conversion of adsorbed N₂H₄ and adsorbed fluorine into adsorbed NH₂NH and adsorbed HF on Ir(100) by r2SCAN+rVV10//rev-vdW-DF2 (remark: the same calculation in rev-vdW-DF2 missed its lab check; a lower minimum lies just before the saddle) => ΔE‡ from the separately adsorbed reactants 0.44 eV
the reaction Rh(C2H4)2(Cp)* + H* → Rh(C2H4)2* + CpH* on Rh(211) precovered with 11.2 H per nm², 1.78 nm² cell by rev-vdW-DF2 (remark: this method missed its lab check on clean surfaces' barriers; an adsorbate's ring lies on the surface, and has nearly left its metal; an adsorbed state may be short-lived; only an estimate, as no saddle converged) => ΔE‡ from the separately adsorbed reactants 0.69 eV
the reaction Al(CH3)3* + MoF6* → Al(CH3)3F* + MoF5* on Mo(111) by optB88-vdW//rev-vdW-DF2 (remark: the same calculation in rev-vdW-DF2 missed its lab check; the path may rise further; a lower minimum lies just before the saddle; only an estimate, as no saddle converged; further bonds break past the saddle) => ΔE‡ from the separately adsorbed reactants 0.11 eV